DFT results

DFT (LDA) gives the (010) surface plane of CdZn2Se3 (space group Cc) (slab thickness = 6.1 Å) (remark: doubtful: it includes the strain energy of another functional's geometry) a surface energy of 0.50 J/m^2.
DFT-PBEsol predicts that YScTi2V2Ir4 (space group C222) (remark: doubtful: it relaxed to a cell whose proportions differ from the given one's by over 8%) has an enthalpy of formation of -0.60 eV per atom.
HSE12s gives TaW2Mo (space group P4/mmm) a N(E) within ~0.4 eV of E_F of 0.352 states/eV per atom.
r2SCAN+SOC predicts that a C_i (q = 0) center in Nb2Pd9Sb (space group P4/mmm) (24-atom simulation cell, with respect to the elemental phases) (remark: doubtful: it includes the strain energy of another functional's geometry) has an E_form of 1.58 eV.
DFT-PBEsol gives a Va_Sc (q = 0) center in ScMnGe (space group P31m) (27-site supercell) a N(E) within ~0.4 eV of E_F of 0.755 states/eV per atom, a degree of spin polarisation around E_F of -27.24 %, a total spin moment m_s of the cell of 19.82 Bohr magnetons and a maximum site-projected spin moment of 2.481 Bohr magnetons.
HISS gives the (110) surface of MgMnF4 (space group C2/c) (9.2 Å film) a net magnetic moment μ of 0.83 Bohr magnetons per atom.
hybrid DFT (HSE06) predicts that a N_i (q = 0) center in ScGe3 (space group Cmcm) (32-site supercell) has a N(E) within ~0.4 eV of E_F of 0.262 states/eV per atom.
hybrid DFT (HSE06) predicts that a Re_Mg center in MgSiO3 post-perovskite (doped with 16.7% rhenium) (remark: doubtful: the result may have an error that comes from the set-up or the analysis) has a mean dopant–neighbour distance over the 8 closest atoms of 2.297 angstrom.
Experimentally, PbO2 (P42/mnm) has a formation enthalpy of -66.1 kcal/mol, or -0.955 eV/atom (298 K). r2SCAN+rVV10 gives pyrite-type PbO2 an enthalpy of formation of -1.01 eV per atom.
hybrid DFT (HSE06) gives a Xe_i (q = 0) center in Sr2Cu4GaSn3 (space group P-4m2) (30-atom simulation cell, with respect to the elemental phases) (remark: doubtful: it includes the strain energy of another functional's geometry) an E_form of 5.19 eV.
hybrid DFT (HSE06) gives YCu4Ga6 (space group P-6m2) a N(E) within ~0.4 eV of E_F of 0.267 states/eV per atom.
hybrid DFT (HSE06) gives ScHf3C2S2 (space group P3m1) a calculated E_g of 0.00 eV.
DFT (r2SCAN) gives an In_Si center (site 2 of 3) in La2TiIr3Si4 (space group C222) (substituted fraction x = 1/12) a lattice parameter a of 5.979 angstrom, a unit-cell edge length b of 5.952 angstrom, a c lattice constant of 10.40 angstrom, a mean dopant–neighbour distance over the 4 closest atoms of 2.641 angstrom and a lattice volume change on a per-atom basis of 1.768 %.
DFT (r2SCAN) gives a Nb_Bi center in rhombohedral Bi (space group R-3m) (substituted fraction x = 1/32) a N(E) within ~0.4 eV of E_F of 0.394 states/eV per atom.
r2SCAN+D3(BJ) predicts that a sheet of AsP5 (space group Cm) (1 layer) has a calculated E_g of 1.09 eV.
DFT-PBEsol gives an In_P (q = 0) center (site 1 of 7) in In7GaP7Sb (space group Cm) (32-atom simulation cell, with respect to the elemental phases) (remark: doubtful) an E_form of 2.04 eV.
DFT (r2SCAN) predicts that the (101) surface plane of Y3Pd2Al (space group P4/mmm) (slab thickness = 9.9 Å) has a surface energy of 1.43 J/m^2.
PET-OMat-S+D3(BJ) (machine-learned potential) gives a Cd_Ga center (site 1 of 2) in InGaSe2 (space group R3m) (substituted fraction x = 1/8) a ΔE_sub of 0.71 eV.
DFT (r2SCAN) gives a C_Ni (q = 0) center in Ni3C (space group P6322) (24-site supercell, μ_Ni at the Ni-rich limit) an E_form of 2.98 eV.
hybrid DFT (HSE06) gives the (010) surface plane of W2Ga2Al7 (space group C2/m) (slab thickness = 8.1 Å) a calculated E_g of 0.00 eV.
DFT-PBEsol predicts that the (001) surface plane of Sc2SbSe (space group Pmmn) (slab thickness = 13.8 Å) has a N(E) within ~0.2 eV of E_F of 0.544 states/eV per atom.
DFT-PBEsol gives LaCu2F6 (space group C2/m) a softest optical mode frequency at q = 0 (negative if unstable) of 51.76 cm^-1.
PET-OMat-S (machine-learned potential) gives MgAu2Bi (space group P4/mmm) a VRH shear modulus G of 15.40 GPa, a Hill-averaged Young's modulus of 43.42 GPa, a c11 of 83.78 GPa, a c12 of 77.66 GPa, a c13 of 72.31 GPa and a c33 of 113.0 GPa.
DD-PBE0 gives Ge substituting for P in RaCd2P2 (space group P-3m1) (1 in 12) a calculated energy separation between the highest filled and lowest empty states of 0.000 eV.